First-principles data

| Formula | Symmetry | Case | Method | Remark | DOS within ~0.4 eV of EF [states/eV per atom] |
|---|---|---|---|---|---|
| CuCaAs | I41md | neutral As antisite on the Cu site, 30-atom host supercell | hybrid DFT (HSE06) | - | 0.106 |
| Ru2B3 | P63/mmc | Pd substituting for Ru, 6.25% Pd | DFT (r2SCAN) | - | 0.215 |
| Cu5Au | Cmmm | - | r2SCAN+SOC | - | 0.280 |
| molybdenum mononitride | P3m1 | S-on-N substitution, 1/18 substitution | DFT-PBEsol | - | 0.534 |
| WTa2Zr2C5 | C2/m | - | optB88-vdW | - | 0.285 |
| Al3Ti3Si2C4 | P-3m1 | neutral Al antisite on the Si site, 48-atom host supercell | DFT (r2SCAN) | doubtful: the cells may differ in a second way, such as a distortion that only some of them made, so their differences needn't come from the stated change | 0.251 |
| β-zirconium monosilicide | Cmcm | Bi-on-Si substitution, 1/12 substitution | HISS | - | 0.313 |
| Rh3IrMg4 | R-3m | - | WC | - | 0.807 |